Simulation summary

r2SCAN+rVV10 predicts that C8H24Ge2InP (P-1, triclinic) has a formation enthalpy of -0.14 eV/atom. DFT-r2SCAN predicts that ZrGeSb (P4/nmm) has a formation enthalpy of -0.65 eV/atom. r2SCAN+rVV10 gives Rb2PbHfTe4 (P2/m, monoclinic) a formation enthalpy of -0.99 eV/atom. DFT-r2SCAN predicts that ScAl (Pbcm) has a formation enthalpy of -0.46 eV/atom. DFT-r2SCAN gives Ni5Al3 (Cmmm, orthorhombic) a formation enthalpy of -0.56 eV/atom. DFT-r2SCAN gives Fr2SiO2(OH)2 (P-1, triclinic) a formation enthalpy of -2.00 eV/atom. DFT-r2SCAN gives CsNa2Y2(BO3)(PO4)2 (Cmcm, orthorhombic) a formation enthalpy of -2.96 eV/atom. r2SCAN+rVV10 predicts that Cs3Cd2Br2Cl5 (I4/mmm, tetragonal) has a formation enthalpy of -1.86 eV/atom. DFT-r2SCAN predicts that CrNi5Zn4 (P4/mmm, tetragonal) has a formation enthalpy of -0.19 eV/atom. DFT-r2SCAN predicts that BaIr2Sn2 (I4/mmm, tetragonal) has a formation enthalpy of -0.42 eV/atom. r2SCAN+rVV10 predicts that SnVSe4 (C2/m) has a formation enthalpy of -0.57 eV/atom. r2SCAN+U gives SrCaMn2O6 (Pmc2_1, orthorhombic) a formation enthalpy of -2.51 eV/atom. DFT-r2SCAN predicts that VZn8 (I4/mmm, tetragonal) has a formation enthalpy of 0.01 eV/atom. DFT-r2SCAN predicts that Ba3MgPt2O9 (P6_3/mmc, hexagonal) has a formation enthalpy of -1.99 eV/atom. r2SCAN+rVV10 gives Rb2SrMgBi2 (Pmc2_1, orthorhombic) a formation enthalpy of -0.73 eV/atom. DFT-r2SCAN predicts that RbLi6(BO3)2F (Pnma, orthorhombic) has a formation enthalpy of -2.47 eV/atom. DFT-r2SCAN gives Ba2SrAl2Sn2 (Immm, orthorhombic) a formation enthalpy of -0.62 eV/atom. r2SCAN+U+rVV10 gives MnIn2SnCl6 (R-3) a formation enthalpy of -1.17 eV/atom. DFT-r2SCAN gives Ti4Ir2Pd3 (C2/m, monoclinic) a formation enthalpy of -0.70 eV/atom. DFT-r2SCAN gives La5Zn2Al (I4/mcm, tetragonal) a formation enthalpy of -0.26 eV/atom. r2SCAN+rVV10 gives C9H10NO12Pr (P-1, triclinic) a formation enthalpy of -1.07 eV/atom. DFT-r2SCAN gives La3Co3Zn (Cmcm, orthorhombic) a formation enthalpy of -0.06 eV/atom. DFT-r2SCAN gives Y3ScSn2 (Ibam) a formation enthalpy of -0.72 eV/atom. DFT-r2SCAN predicts that KTl2SbF6 (P2_1/c, monoclinic) has a formation enthalpy of -2.31 eV/atom.